In4TeS (C2/m, no. 12), (2+2) SL by MS-PBEl → N(E) within ~0.4 eV of EF 0.311 states/eV per atom
Ta2RhAuCo2Cd2 (P-4m2, no. 115), (2+2) SL by PBEsol → N(E) within ~0.4 eV of EF 0.618 states/eV per atom, electron spin polarization in an energy window around EF 0.93 %, maximum local spin moment 1.044 μ_B
SrNi2GaSi (strontium nickel gallium silicide) (P4/nmm, no. 129) by AM05 → N(E) within ~0.4 eV of EF 0.684 states/eV per atom
MnCo2Ge (manganese cobalt germanide) (Fm-3m, no. 225) by r2SCAN → N(E) within ~0.4 eV of EF 0.377 states/eV per atom, electron spin polarization in an energy window around EF 58.14 %, maximum local spin moment 3.245 μ_B, atomic orbital magnetic moment (most magnetic element) 0.012 μ_B; vs lab value: ordered moment = 3.6 μB (L21, for Mn)
CaAg2 (P6/mmm) by HSE06 → N(E) within ~0.4 eV of EF 0.325 states/eV per atom
La2Ir3NiAs2P2 (P-4m2, no. 115), (1+1) SL by MS-PBEl → N(E) within ~0.4 eV of EF 0.592 states/eV per atom
NiPtZn6 intermetallic (P4/nmm, no. 129), (2+2) SL by AM05 → N(E) within ~0.4 eV of EF 0.267 states/eV per atom
Hf2Ni3CuGa2 (P3m1) by LAK → N(E) within ~0.4 eV of EF 0.408 states/eV per atom
MoWV8 intermetallic (P4/m, no. 83), (1+1) SL by MS2 → N(E) within ~0.4 eV of EF 1.365 states/eV per atom
Ru3As2 (ruthenium arsenide) (P-3m1, no. 164) by LDA → N(E) within ~0.4 eV of EF 0.709 states/eV per atom
KEuO2 (potassium europium oxide) (R-3m, no. 166) by PBEsol+SOC → N(E) within ~0.4 eV of EF 0.989 states/eV per atom, maximum local spin moment 5.996 μ_B, magnitude of the largest atomic orbital magnetic moment 1.116 μ_B
CrHfCN (Pmma, no. 51), (2+2) SL by GAM → N(E) within ~0.4 eV of EF 0.377 states/eV per atom, electron spin polarization in an energy window around EF 54.97 %, maximum local spin moment 2.890 μ_B